Computed values

Formula & Space group & Case & Functional & Remark & Electron affinity (EA) [eV] & experiment \\
\hline
AlHfNbO$_6$ & #102 & (100) surface plane, 9.3 Å thick film & rMS-RPBEl & - & 4.55 & - \\
NiO$_2$ & - & S-for-O substitution in a sheet, 1 out of 24 & HSEsol & doubtful & 6.36 & - \\
InGaS$_2$Se & #8 & (010) surface plane, 5.7 Å thick film & r2SCAN+SOC & - & 4.08 & - \\
La2LuScO6 & P3m1 & (11-20) surface, 5.6 Å film & sX-LDA & - & 1.41 & - \\
K4InBr5 & I4/m & (001) surface, 13.1 Å film & PBEsol+D3 & - & 1.64 & - \\
orthorhombic SiAs$_2$ & #55 & 2D sheet, 3-layer slab & rVV10 & - & 4.14 & - \\
InGa$_4$As$_3$Sb$_2$ & #160 & (11$\bar{2}$0) surface plane, 8.4 Å thick film & PBEsol & - & 4.00 & - \\
InAl$_4$N$_5$ & #82 & (100) surface plane, 14.2 Å thick film & r2SCAN+SOC & - & 4.75 & - \\
AgBi$_2$S$_3$Cl & #11 & (010) surface plane, 9.9 Å thick film & PBEsol+D3(BJ) & - & 4.09 & - \\
BaHfSe$_3$ & #63 & (110) surface plane, 10.0 Å thick film & HLE16 & - & 4.67 & - \\
Sc2BiSbO8 & Cmmm & (010) surface, 6.9 Å film & PBEsol & - & 6.43 & - \\
CdIn$_2$GeAs$_4$ & #121 & (100) surface plane, 6.0 Å thick film & PBEsol+D3 & - & 4.22 & - \\
Sr$_2$Ti$_2$Bi$_2$OF$_2$ & #139 & (100) surface plane, 4.1 Å thick film & HSE06 & doubtful: this k-mesh is coarse for a metal & 3.08 & - \\
CsPbTlBr6 & P312 & (11-20) surface, 11.3 Å film & r2SCAN+rVV10 & - & 4.85 & - \\
K$_2$CdSnS$_4$ & #82 & (100) surface plane, 7.2 Å thick film & LDA & - & 3.69 & - \\
SrTeO4 & C2/c & (001) surface, 8.2 Å film & HSE06 & - & 3.94 & - \\
Rb$_2$NiCl$_5$ & #107 & (100) surface plane, 14.1 Å thick film & LDA & - & 5.96 & - \\
K$_2$TiF$_5$ & #71 & (100) surface plane, 4.0 Å thick film & PBEsol & - & 1.52 & - \\
RbBaBr$_3$ & #59 & (100) surface plane, 12.2 Å thick film & PBEsol+D3(BJ) & - & 0.67 & - \\
BaSnO$_3$ & #148 & (11$\bar{2}$0) surface plane, 8.5 Å thick film & r2SCAN & - & 2.75 & BaSnO3 (Pm-3m): electron affinity 3.91 eV \\
GeP & #160 & 2D sheet, 3-layer slab & r2SCAN & doubtful & 4.54 & - \\
NaLuSe$_2$ & #166 & (11$\bar{2}$0) surface plane, 10.0 Å thick film & AM05 & - & 2.71 & - \\
Al3PAs2 & I-4m2 & (100) surface, 4.0 Å film & TASK & - & 3.14 & - \\
TeSe$_2$ & - & 2D sheet & r2SCAN & - & 5.12 & - \\
Fr$_4$RbBr$_5$ & #71 & (100) surface plane, 10.2 Å thick film & SCAN+rVV10 & - & 1.48 & - \\
Pb$_4$SnS$_4$Te & #160 & (11$\bar{2}$0) surface plane, 8.5 Å thick film & LDA & doubtful: the cells may differ in a second way, such as a distortion that only some of them made, so their differences needn't come from the stated change & 3.51 & - \\
ZrSnS$_2$Se$_2$ & #12 & 2D sheet, 1-layer-thick film & r2SCAN+rVV10 & - & 6.19 & - \\
M-YTaO4 & C2/c & (110) surface, 4.7 Å film & HSE06 & - & 1.57 & - \\
GaP & #136 & (001) surface plane, 7.7 Å thick film & PBEsol+D3 & - & 3.99 & GaP (F-43m): electron affinity 4 eV (300 K) \\
Y2Cu2O5 & C2/m & (010) surface, 3.9 Å film & MS-B86bl & - & 4.11 & - \\
Tl$_4$ZrTe$_4$ & #12 & (110) surface plane, 8.1 Å thick film & r2SCAN & - & 3.59 & - \\
Li$_3$CeSb$_2$ & #164 & (10$\bar{1}$0) surface plane, 11.8 Å thick film & HSE06 & - & 3.57 & - \\